Calculated properties

Calculations on a sheet of As2S3 with PET-OMAD-S (machine-learned potential) yield a mean in-plane Young's modulus of the sheet of 35.23 N/m. Calculations on Ga$_4$S$_2$SeTe in P3m1, #156 with PET-OMAD-S+D3(BJ) (machine-learned potential) yield a lowest optical phonon at the zone centre (negative if imaginary) of 23.10 cm⁻¹. Calculations on O$_4$TiV in I-4m2, #119 (started as Imm2) with DFT-LDA yield a density of states within about 0.4 eV of the Fermi level of 0.469 states/eV per atom, a spin polarisation near the Fermi level of 65.49 %, a largest spin moment on one atom of 0.752 μB and an energy relative to the P21/c structure of 21.58 meV/atom. Calculations on BiK$_4$O$_5$Sb in Amm2, #38 with GGA-PBE yield an energy of formation of -1.32 eV/atom.